- alpha-quartz SiO$_{2}$, (O$_{i}$–O$_{i}$) defect complex, charge 0, spin 1, about C1 symmetry, nucleus: O with 2 Si at 1.61 to 1.62 Å, 2.41 Å from the atom with the most spin: DD-PBE0 on HSE06 geometries isotropic ¹⁷O hyperfine coupling a -2.92 MHz, axial ¹⁷O hyperfine coupling b (A∥ = a + 2b) -1.13 MHz, quadrupole coupling eQVzz/h of ¹⁷O -6.13 MHz, net spin on the atom (in its Voronoi cell) 0.010 electrons
- reaction SiH4* + Cl* → SiH3* + HCl* on Si-terminated C54-TiSi2(111) precovered with 7.3 Cl per nm², 1.36 nm² cell: RPBE//rev-vdW-DF2 (remark: not checked against measurements; the surface itself rearranges; the layer rearranges into a lower form than its reference; an adsorbed state may be short-lived; the layer has a lower arrangement that the search missed; may include a further rebuilding of the surface) reaction energy (each species adsorbed separately) 0.13 eV
- pristine Ru(0001), reaction [C2H5O]* + HfI4 → I* + [C2H5O]HfI3 at a full inhibitor layer of ethanol (bound by EtOH → C2H5O* + ½ H2; 5.7 per nm²), less one molecule per cell,, 1.57 nm² cell: rev-vdW-DF2//r2SCAN+rVV10 (remark: not checked against measurements; the separated products may be too high) reaction energy (from the separated reactants to the separated products) -1.69 eV
- Si (space group Fd$\bar{3}$m), hydrogen interstitial at the Lomer edge dislocation, Burgers vector 1/2⟨110⟩, line along ⟨110⟩, glide plane (001), core structure: 5/7 ring, one defect per 15.4 Å of line: r²SCAN (remark: not checked against measurements; the crystal between the cell's cores is strongly sheared) transition level above the bulk valence band (+1/-1, in the bulk) 0.56 eV
- HfO$_{2}$ with the monoclinic P21/c structure, Al acceptors on 6.25% of the cation sublattice, O-site vacancies (1.56%) providing charge compensation, clamped to the polar phase's (001) plane at +3% biaxial strain, in its own lowest orientation, one quasi-random Hf30Al2O63 cell: r2SCAN+rVV10 mean Born effective charge of Al 3.30 e, mean Born effective charge of Hf 5.06 e, mean Born effective charge of O -2.51 e
- unimolecular decomposition of CFClI$_{2}$(g) to CFClI(g) and I(g): CCSD(T)//ωB97X-D3(BJ) (remark: not checked against measurements) bond dissociation energy at 0 K 1.82 eV
- reaction IrH(PF3)4(g) + SiH3CH3(g) → IrSi(s) + 4 PF3(g) + 3/2 H2(g) + CH4(g): optB88-vdW//rev-vdW-DF2 (remark: this method missed its lab check, putting depositions too far uphill) electronic reaction energy 0.34 eV, reaction free energy with each gas at 1 bar (200 °C) -2.98 eV, reaction free energy with each gas at 1 bar (300 °C) -3.61 eV, reaction free energy with each gas at 1 bar (400 °C) -4.24 eV
- water-induced Si–Ge bond scission in aqueous SiH(GeH$_{3}$)(OH)-GeH$_{3}$ (a molecular model of SiGe), 3 further explicit waters, in pure water, direct path with no adduct: ωB97M-V/C-PCM//B3LYP-D4 (remark: this method missed its lab check; in ωB97M-V/SMD it lies below a neighboring minimum, so is no barrier from that side) Gibbs energy of the second transition state relative to the separated reactants (H transfer, 25 °C) 60.7 kJ/mol
- the gas-phase dissociation MoI3⁺ → MoI2 + I⁺: ωB97M-V//ωB97X-D3(BJ) (remark: not checked against measurements; includes a large, rough spin-orbit shift) dissociation energy at 0 K 4.23 eV
- freestanding (101)-oriented ZrO$_{2}$ thin film 5 cation layers thick, cut from the ferroelectric orthorhombic Pca2_1 phase, polar axis c, bare, faces named by its polarization as cut: PBEsol on r2SCAN+rVV10 geometries (remark: not checked against measurements) energy of the crystal that it was cut from relative to the bulk monoclinic (P21/c) phase 52.3 meV per cation
- a parallel bilayer of WSe2 in AbA BcB stacking, at -1% biaxial strain, sites lettered from the bottom, anions in capitals: rev-vdW-DF2 with spin-orbit coupling (remark: not checked against measurements) valence band maximum relative to the vacuum above (at K) -5.052 eV, share of the valence band maximum on layer 1 from the bottom 1 %, share of the valence band maximum on layer 2 from the bottom 99 %, conduction band minimum relative to the vacuum above (at 0.55 of the way from Γ to K) -4.023 eV, share of the conduction band minimum on layer 1 from the bottom 59 %, share of the conduction band minimum on layer 2 from the bottom 41 %
- gaseous Li(OEt): PBE0-D3(BJ) Li-O distance (centre to ligand) 1.583 Å, intrinsic atomic orbital charge on the central Li 0.93 e, Bader charge on the central Li 0.91 e
- Si$_{2}$N$_{2}$O (space group Cmc2$_{1}$), (H$_{i}$–O$_{N}$) defect complex, charge -1, spin 1/2, about C1 symmetry, nucleus: Si with 1 O at 1.76 Å, 3 N at 1.77 to 1.82 Å and 1 Si at 2.48 Å, with the most spin: DD-PBE0 on HSE06 geometries (remark: this charge is never the stable one; the isotropic part lacks core polarization) isotropic ²⁹Si hyperfine coupling a -463 MHz, axial ²⁹Si hyperfine coupling b (A∥ = a + 2b) -29.1 MHz
- a-Al$_{2}$O$_{3}$ with 7.2 F/nm², reaction Al(NMe2)2* + F* + Ga(NMe2)3(g) → Al(NMe2)3* + GaF(NMe2)2(g) at a top Al atom (originally bonded to 2 O and 2 F), 1.11 nm² cell: RPBE//r2SCAN+rVV10 (remark: not checked against measurements; a state may be metastable; one patch of a glass that a learned potential made; the surface is metastable, as it has a lower form) reaction energy of the ligand's uptake 1.04 eV
- the reaction Al(CH3CH(CH2)CH3)(N(CH3)2)* → Al(CH3CH(CH2)CH3)* + N(CH3)2* on Al-terminated γ-TiAl(110): rev-vdW-DF2 Al-N distance in the transition state (breaking bond) 3.36 Å, magnitude of the transition state's imaginary frequency (rigid slab) 80 cm-1, net Bader charge on the adsorbate in the transition state -0.89 e, zero-point correction to the forward barrier -0.03 eV
- a single Cu adatom on Pd(100): transition-state theory on PBEsol (remark: the same calculation in r2SCAN+rVV10 missed its lab check on barriers) rate per path of hopping in the easiest direction (25 °C) 0.38 s⁻¹, rate per path of hopping in the easiest direction (100 °C) 160 s⁻¹, rate per path of hopping in the easiest direction (250 °C) 150000 s⁻¹, rate per path of hopping in the easiest direction (400 °C) 6.7e+06 s⁻¹